Ba6NiCu in P-31c was studied in r2SCAN, where its elastic constant C33 equals 26.69 GPa, its elastic constant C44 equals 5.81 GPa, its Poisson's ratio (Hill average) equals 0.255, its longitudinal speed of sound in a polycrystal equals 2.304 km/s, its transverse speed of sound in a polycrystal equals 1.322 km/s and its elastic Debye temperature equals 118.5 K.

Within r2SCAN, NiAgCu2In2 in P3m1 is found to have an elastic constant C33 of 210.0 GPa, an elastic constant C44 of 33.56 GPa, a Poisson's ratio (Hill average) of 0.350, a longitudinal speed of sound in a polycrystal of 4.230 km/s, a transverse speed of sound in a polycrystal of 2.030 km/s and an elastic Debye temperature of 273.6 K.

Within PBEsol, tetragonal SrLa2Se2F4 in I4/mmm (keeping the SrLa2S2F4 lattice) is found to have an elastic constant C33 of 153.6 GPa, an elastic constant C44 of 52.43 GPa, a Poisson's ratio (Hill average) of 0.301, a longitudinal speed of sound in a polycrystal of 5.315 km/s, a transverse speed of sound in a polycrystal of 2.834 km/s and an elastic Debye temperature of 362.6 K.

tetragonal Sc6In2CN in P4/mmm was studied in r2SCAN, where its elastic constant C33 equals 227.4 GPa, its elastic constant C44 equals 89.10 GPa, its Poisson's ratio (Hill average) equals 0.177, its longitudinal speed of sound in a polycrystal equals 6.899 km/s, its transverse speed of sound in a polycrystal equals 4.323 km/s and its elastic Debye temperature equals 537.8 K.

rhombohedral FrCrSe2 in R-3m was studied in HSE06, where its elastic constant C33 equals 91.03 GPa, its elastic constant C44 equals 26.66 GPa, its largest spin moment on one atom equals 3.266 μB, its Poisson's ratio (Hill average) equals 0.235, its longitudinal speed of sound in a polycrystal equals 3.548 km/s and its transverse speed of sound in a polycrystal equals 2.087 km/s.

Within HSE06, V5WRu4 in P4/mmm is found to have an elastic constant C33 of 389.8 GPa, an elastic constant C44 of 102.5 GPa, a Poisson's ratio (Hill average) of 0.346, a longitudinal speed of sound in a polycrystal of 6.272 km/s, a transverse speed of sound in a polycrystal of 3.039 km/s and an elastic Debye temperature of 428.6 K.

B2PSb in R3m was studied in PBEsol, where its elastic constant C33 equals 320.1 GPa, its elastic constant C44 equals 96.97 GPa, its Poisson's ratio (Hill average) equals 0.175, its Vickers hardness (empirical estimate) equals 16.10 GPa, its longitudinal speed of sound in a polycrystal equals 7.396 km/s and its transverse speed of sound in a polycrystal equals 4.641 km/s.

TiPd4Ge3 in I4/mmm was studied in r2SCAN, where its elastic constant C33 equals 156.7 GPa, its elastic constant C44 equals 14.48 GPa, its Poisson's ratio (Hill average) equals 0.443, its longitudinal speed of sound in a polycrystal equals 4.248 km/s, its transverse speed of sound in a polycrystal equals 1.358 km/s and its elastic Debye temperature equals 185.2 K.

Within PBEsol, tetragonal YHfGe in P4/nmm is found to have an elastic constant C33 of 184.2 GPa, an elastic constant C44 of 49.70 GPa, a Poisson's ratio (Hill average) of 0.280, a longitudinal speed of sound in a polycrystal of 4.278 km/s, a transverse speed of sound in a polycrystal of 2.365 km/s and an elastic Debye temperature of 279.5 K.

tetragonal SrPdSb3 in I4mm was studied in PBEsol, where its elastic constant C33 equals 89.19 GPa, its elastic constant C44 equals 12.78 GPa, its Poisson's ratio (Hill average) equals 0.408, its longitudinal speed of sound in a polycrystal equals 3.441 km/s, its transverse speed of sound in a polycrystal equals 1.354 km/s and its elastic Debye temperature equals 153.2 K.

tetragonal Ta3Ru4Ti in I4/mmm was studied in HSE06, where its elastic constant C33 equals 365.6 GPa, its elastic constant C44 equals 80.80 GPa, its Poisson's ratio (Hill average) equals 0.341, its longitudinal speed of sound in a polycrystal equals 5.424 km/s, its transverse speed of sound in a polycrystal equals 2.666 km/s and its elastic Debye temperature equals 359.3 K.

Within PBEsol, tetragonal PbCd2SeTe2 in I4/mmm is found to have an elastic constant C33 of 106.6 GPa, an elastic constant C44 of 18.42 GPa, a Poisson's ratio (Hill average) of 0.302, a longitudinal speed of sound in a polycrystal of 3.368 km/s, a transverse speed of sound in a polycrystal of 1.794 km/s and an elastic Debye temperature of 198.1 K.